Compound; System; Method; Remark; Result
HfNi₂Si₂/6H-SiC(0001); -; r²SCAN with HSE06 band edges; this method failed its lab check; "n-type Schottky barrier 1.69 eV; p-type Schottky barrier 1.22 eV"
R-3m KLaS2(10-11) on Pnma Sr2Si(001); -; r²SCAN+rVV10 with HSE06 band edges; -; "hole barrier from KLaS₂ into Sr₂Si -2.61 eV; electron barrier from Sr₂Si into KLaS₂ 0.04 eV"
Cl as an interstitial at the interface of MoSi2(001) on Si(110); 0.8×10¹⁴ per cm²; r2SCAN; "another sort of site lies lower; an idealized interface; this method failed its lab check"; electron Schottky barrier height shift, doped minus undoped -0.10 eV
P63/mmc Zr(10-11) on Pnma YCuS2(100); -; r²SCAN+rVV10; -; "shortest interatomic distance across the interface 2.56 Å; interface dipole potential -0.26 eV"
Cmcm TaB(111) on P-3m1 CaMg2Bi2(10-11); -; r²SCAN+rVV10; this method failed a lab check: work of separation; separation work 1.65 J m⁻²
trigonal silicon nitride (101̄0)/tetragonal barium titanate (110) heterointerface; -; r²SCAN+rVV10 with HSE06 band edges; -; "hole barrier from Si₃N₄ into BaTiO₃ 2.16 eV; electron barrier from BaTiO₃ into Si₃N₄ 5.02 eV"
tetragonal magnesium fluoride (100) with an orthorhombic antimony trisulfide (100) overlayer; -; r²SCAN+rVV10; -; "separation work 0.20 J m⁻²; shortest interatomic distance across the interface 2.82 Å; interface dipole potential -0.71 eV"
CuZn/aluminum nitride (0001); -; r2SCAN; -; specific interfacial energy 2.27 J m⁻²
In₀.₆₂₅Al₀.₃₇₅As₀.₃₁₂₅P₀.₆₈₇₅/In₀.₆₈₇₅Al₀.₂₅Ga₀.₀₆₂₅As₀.₉₃₇₅P₀.₀₆₂₅ heterojunction grown on InP(001); -; HSE06 + spin-orbit coupling; -; "electron barrier from In₀.₆₂₅Al₀.₃₇₅As₀.₃₁₂₅P₀.₆₈₇₅ into In₀.₆₈₇₅Al₀.₂₅Ga₀.₀₆₂₅As₀.₉₃₇₅P₀.₀₆₂₅ -0.426 eV; hole barrier from In₀.₆₂₅Al₀.₃₇₅As₀.₃₁₂₅P₀.₆₈₇₅ into In₀.₆₈₇₅Al₀.₂₅Ga₀.₀₆₂₅As₀.₉₃₇₅P₀.₀₆₂₅ -0.287 eV; computed E_g(In₀.₆₂₅Al₀.₃₇₅As₀.₃₁₂₅P₀.₆₈₇₅) 1.685 eV; computed E_g(In₀.₆₈₇₅Al₀.₂₅Ga₀.₀₆₂₅As₀.₉₃₇₅P₀.₀₆₂₅) 0.972 eV"
Fm-3m CoSi2(110) on Amm2 BaTiO3(100); -; r²SCAN+rVV10; this method failed a lab check: work of separation; separation work 1.22 J m⁻²
gold(001)/bixbyite-structured indium oxide (110) stack; -; r²SCAN+rVV10; -; interfacial distance 2.24 Å
tetragonal silver indium selenide (110)/tetragonal copper gallium telluride (110) heterointerface; -; r²SCAN+rVV10 with HSE06 band edges; not checked against measurements; "hole barrier from AgInSe₂ into CuGaTe₂ -0.69 eV; electron barrier from CuGaTe₂ into AgInSe₂ -1.01 eV"